Simulation summary

## Sr6Bi2AsP [P21/c]
HSE06 results
computed Eg^dir: 1.13 eV
computed energy gap including spin-orbit interaction: 0.84 eV
computed Eg^dir (with SOC): 0.84 eV

## IrVO5 [C2/c]
HSE06 results
computed Eg^dir: 1.34 eV

## Sr4BiSbO [Cmcm]
HSE06 results
computed Eg^dir: 1.64 eV
computed energy gap including spin-orbit interaction: 1.06 eV
computed Eg^dir (with SOC): 1.24 eV

## Sr2MnGaO5 [Ima2]
r2SCAN+U results
computed Eg^dir: 1.63 eV

## AgScSe2 [Cm]
HSE06 results
computed Eg^dir: 2.19 eV
computed energy gap including spin-orbit interaction: 1.31 eV

## EuCuSeF [P4/nmm]
HSE06 results
computed Eg^dir: 2.03 eV

## C7H5NO5Pb [P21/c]
HSE06 results
computed Eg^dir: 3.81 eV
computed energy gap including spin-orbit interaction: 3.65 eV
computed Eg^dir (with SOC): 3.77 eV

## Cu2(SO4)3 [C2/c]
HSE06 results
computed Eg^dir: 1.55 eV
computed energy gap including spin-orbit interaction: 1.49 eV

## thallous pyrophosphate (Tl4P2O7) [C2/c]
r2SCAN results
computed Eg^dir: 3.82 eV
computed energy gap including spin-orbit interaction: 3.59 eV

## CuGaICl3 [P1]
HSE06 results
computed Eg^dir: 3.64 eV
computed energy gap including spin-orbit interaction: 3.59 eV
computed Eg^dir (with SOC): 3.59 eV

## AsS2 [C2]
HSE06 results
computed Eg^dir: 2.83 eV
computed energy gap including spin-orbit interaction: 2.48 eV

## Hf(HPO3)2 [P-3]
HSE06 results
computed Eg^dir: 7.02 eV
computed energy gap including spin-orbit interaction: 6.94 eV
computed Eg^dir (with SOC): 6.99 eV

## RbPbAsCl6 [P312]
r2SCAN+rVV10 results
computed Eg^dir: 3.36 eV
computed energy gap including spin-orbit interaction: 3.14 eV

## NaCrP2S6 [P21/c]
HSE06 results
computed Eg^dir: 2.86 eV

## YAlTe2 [Pm]
HSE06 results
computed Eg^dir: 0.41 eV
computed energy gap including spin-orbit interaction: 0.18 eV
computed Eg^dir (with SOC): 0.32 eV

## Mg2MnSbO6 [P1]
r2SCAN+U results
computed Eg^dir: 1.51 eV
computed energy gap including spin-orbit interaction: 1.48 eV

## Bi2CmO4Cl [P4/mmm]
r2SCAN results
computed Eg^dir: 0.50 eV

## C15H14Br2O4 [P-1]
HSE06 results
computed Eg^dir: 3.43 eV
computed energy gap including spin-orbit interaction: 3.39 eV

## CsZnRhF6 [Imma]
r2SCAN results
computed Eg^dir: 1.72 eV

## RaBe2N2 [I4/mcm]
HSE06 results
computed Eg^dir: 1.81 eV
computed energy gap including spin-orbit interaction: 1.59 eV
computed Eg^dir (with SOC): 1.59 eV

## vanadium(IV) oxide (VO2) [Pnma]
HSE06 results
computed Eg^dir: 2.58 eV

## α-NaFeO2-type SrHfN2 [R-3m]
HSE06 results
computed Eg^dir: 1.85 eV
computed energy gap including spin-orbit interaction: 1.13 eV
computed Eg^dir (with SOC): 1.78 eV

## Cs3Lu2Cl9 [R-3c]
HSE06 results
computed Eg^dir: 6.51 eV
computed energy gap including spin-orbit interaction: 6.49 eV

## K2NaOI [P4/mmm]
r2SCAN+rVV10 results
computed Eg^dir: 1.74 eV
computed energy gap including spin-orbit interaction: 1.72 eV

## Fe9(PO4)8 [P-1]
r2SCAN+U results
computed Eg^dir: 1.11 eV

## PbAuF4 [P-1]
HSE06 results
computed Eg^dir: 2.51 eV
computed energy gap including spin-orbit interaction: 2.56 eV
computed Eg^dir (with SOC): 2.56 eV

## BaCaHgBi2 [Cmc21]
HSE06 results
computed Eg^dir: 0.12 eV
computed energy gap including spin-orbit interaction: 0.00 eV

## Cs2Bi2Al2O7 [P-3m1]
HSE06 results
computed Eg^dir: 4.73 eV
computed energy gap including spin-orbit interaction: 4.65 eV
computed Eg^dir (with SOC): 4.67 eV

## Cs4EuBr6 [R-3c]
HSE06 results
computed Eg^dir: 3.18 eV

## Na6OCl4 [R-3c]
r2SCAN results
computed Eg^dir: 2.51 eV

## C9H14BrN [P21]
HSE06 results
computed Eg^dir: 5.22 eV
computed energy gap including spin-orbit interaction: 5.10 eV

## C20H12N4S4 [P-1]
r2SCAN+rVV10 results
computed Eg^dir: 2.85 eV